First-principles data

At the DFT-PBEsol level, Mn3Sn (#194) shows a lattice constant a of 5.368 angstrom, a unit cell dimension c of 4.247 angstrom, a theoretical density of 8.886 g/cm3, a nearest-neighbor distance averaged over all atoms of 2.493 angstrom and a minimum distance between any two atoms of 2.428 angstrom.

At the DFT-r2SCAN level, C substituting for N (site 4 of 6) in In2GaAl3N6 (P3m1) (1 in 18) shows a lattice constant a of 3.271 angstrom, a unit cell dimension c of 15.98 angstrom, an average bond length at the dopant site (4 nearest neighbors) of 2.014 angstrom and a lattice volume change on a per-atom basis of 0.989 %.

According to DFT-PBEsol, ordered MgGe0.5Si0.5O3 (#146) has a lattice constant a of 4.860 angstrom and a unit cell dimension c of 13.64 angstrom.

At the DFT-PBEsol level, Ga_{Ge} (site 1 of 2) in Mg6Cu16Si7-type Mn6Ni16Ge7 (1 of 7 replaced) shows a lattice constant a of 11.18 angstrom, an average bond length at the dopant site (8 nearest neighbors) of 2.304 angstrom and a lattice volume change on a per-atom basis of 0.082 %.